Simulation summary

KTl₃Cr₂V₂F₁₂ in P-4m2, #115, Va_V⁰ defect
functional: r²SCAN
change of the net moment by a vacancy: 3.88 μB

Mg₄GeS₂ in Fd-3m, #227, Vac_S⁰ defect
functional: r²SCAN
change of the net moment by a vacancy: 0.00 μB

Na₂Mn₂Si₂O₇ in P2₁/c, #14, Vac_O⁰ defect
functional: r2SCAN+U
change of the net moment by a vacancy: 0.00 μB

CuAl₂Se₄ in I-42m, #121, Vac_Se⁰ defect
functional: r²SCAN
change of the net moment by a vacancy: 0.00 μB

K₂BiSbTe₄ in R-3m, #166, Vac_Sb⁰ defect
functional: r²SCAN
change of the net moment by a vacancy: 1 μB

K2PbO2 in P-1, neutral O vacancy
functional: r²SCAN
change of the net moment by a vacancy: 0.00 μB

K₃Mn₂HfO₆ in C2, #5, Vac_O⁰ defect
functional: r2SCAN+U
change of the net moment by a vacancy: 2 μB

Hf₃AlC₂ in P-3m1, #164, Vac_Al⁰ defect
functional: r²SCAN
change of the net moment by a vacancy: 0.00 μB

Cu₄TaW₃O₁₆ in P1, #1, Vac_O⁰ defect
functional: r²SCAN
change of the net moment by a vacancy: -2.2 μB

Ba3LaH9 in P3m1, neutral La vacancy
functional: r²SCAN
change of the net moment by a vacancy: 1 μB

YIn₂(BO₃)₃ in C2/c, #15, Vac_O⁰ defect
functional: HSE
change of the net moment by a vacancy: 0.00 μB

Zr₅N₆ in C2/m, #12, Vac_N⁰ defect
functional: r²SCAN
change of the net moment by a vacancy: 0.00 μB

GeAsSe in Pnna, #52, Vac_Se⁰ defect
functional: HSE06+D3
change of the net moment by a vacancy: 0.00 μB

BaCuN in C2/c, #15, Vac_N⁰ defect
functional: r²SCAN
change of the net moment by a vacancy: 0.00 μB

Tl4MnRu3O14 in R-3m, neutral O vacancy
functional: r²SCAN
change of the net moment by a vacancy: -0.09 μB

Ca₃Sc₉O₁₆ in Pm, #6, Vac_O⁰ defect
functional: r²SCAN
change of the net moment by a vacancy: 0.99 μB

Ba2LuNbO6 in Fm-3m, neutral O vacancy
functional: HSE
change of the net moment by a vacancy: 0.00 μB

PtRhO4 in P2/m, neutral O vacancy
functional: r²SCAN
change of the net moment by a vacancy: -0.18 μB

SrLaAlTiO6 in R3, neutral O vacancy
functional: r2SCAN+U
change of the net moment by a vacancy: 2 μB

Mg₂Mo₃O₈ in P6₃mc, #186, Vac_O⁰ defect
functional: r²SCAN
change of the net moment by a vacancy: 0.00 μB

Ca2YAgAsBr5 in R-3m, neutral Br vacancy
functional: r2SCAN+rVV10
change of the net moment by a vacancy: 1 μB

Ti10Mo7Al47 in Pmmm, neutral Mo vacancy
functional: r²SCAN
change of the net moment by a vacancy: 0.00 μB

LiSr₄BiTe₃ in P4/nmm, #129, Vac_Te⁰ defect
functional: r2SCAN+rVV10
change of the net moment by a vacancy: 0.00 μB

Ni5Nb3O12 in R3, neutral O vacancy
functional: r²SCAN
change of the net moment by a vacancy: -0.09 μB

Sb₂O₃ in Pccn, #56, Vac_Sb⁰ defect
functional: r2SCAN+rVV10
change of the net moment by a vacancy: 1 μB

InZr₃N₂ in P6₃/mmc, #194, Vac_N⁰ defect
functional: r²SCAN
change of the net moment by a vacancy: 0.00 μB

CuAl5O9 in P-3, neutral O vacancy
functional: HSE
change of the net moment by a vacancy: -2 μB

Zr₁₀Ni₄Pt₆In₆Sb₃Te in P1, #1, Vac_In⁰ defect
functional: r²SCAN
change of the net moment by a vacancy: 0.00 μB

Nb₂₀Co₃Pt₆Al in Pm, #6, Vac_Co⁰ defect
functional: r²SCAN
change of the net moment by a vacancy: 1.05 μB

WSi2N4 in P-6m2, neutral N vacancy
functional: r²SCAN
change of the net moment by a vacancy: 1 μB

MnHf₂₉N₄₀ in Cm, #8, Vac_N⁰ defect
functional: r²SCAN
change of the net moment by a vacancy: 1 μB

In2AlN3 in Cc, neutral N vacancy
functional: r2SCAN+rVV10
change of the net moment by a vacancy: 0.00 μB